PET-OMat-S (machine-learned potential) predicts that the (100) surface of Pr₂Pt₂In in P4/mbm (7.7-Å-thick slab) has a surface energy of 1.06 J m-2.
DFT (PBEsol) predicts that the (110) surface of Mg₃Sc₄Ru in P4/mmm (6.8-Å-thick slab) has a surface energy of 1.30 J m-2.
DFT (r2SCAN) gives the (101̄0) surface of iron tetraboride in P6₃/mmc (7.4-Å-thick slab) a surface energy of 2.24 J m-2.
hybrid DFT (HSE06) predicts that the (110) surface of Fe2Ni5 in C2/c (8.0 Å film) (remark: doubtful: it includes the strain energy of another functional's geometry) has a surface energy of 2.03 J m-2.
MACE-MPA-0 (machine-learned potential) predicts that the (110) surface of Ti6C3O2 in C2/m (8.7 Å film) has a surface energy of 2.64 J m-2.
DFT (r2SCAN) predicts that the (010) surface of Pd2In in Pnma (10.4 Å film) has a surface energy of 1.33 J m-2.
DFT (r2SCAN) predicts that the (100) surface of KAgF₅ in C2/m (8.5-Å-thick slab) has a surface energy of 0.13 J m-2.
DFT (r2SCAN) gives the (010) surface of Cd₃SeTe₂ in Cc (13.5-Å-thick slab) a surface energy of 0.31 J m-2.
DFT (PBEsol) gives the (112̄0) surface of TaAlN₂ in P3m1 (6.2-Å-thick slab) a surface energy of 1.41 J m-2.
MEAM (force field) gives the (110) surface of ZrAg4 in I4/m (4.6 Å film) a surface energy of 1.09 J m-2.
DFT (r2SCAN) predicts that the (10-10) surface of K2HF in R-3m (6.7 Å film) has a surface energy of 0.48 J m-2.
DFT (r2SCAN) gives the (110) surface of Ir₄RhAl₅ in P4/mmm (6.3-Å-thick slab) a surface energy of 2.17 J m-2.
PET-OMat-S (machine-learned potential) gives the (010) surface of Sc₇Ge₂Te₂ in Imm2 (20.6-Å-thick slab) a surface energy of 1.34 J m-2.
DFT (PBEsol) predicts that the (001) surface of yttrium chromite in Pnma (7.8-Å-thick slab) (remark: not the ground state) has a surface energy of 1.67 J m-2.
DFT (r2SCAN) gives the (010) surface of Hf₃RhCo₂ in Cmmm (13.4-Å-thick slab) a surface energy of 1.83 J m-2.
SevenNet-0 (machine-learned potential) predicts that the (010) surface of monoclinic double perovskite Sr₂ScNbO₆ (11.4-Å-thick slab) has a surface energy of 1.01 J m-2.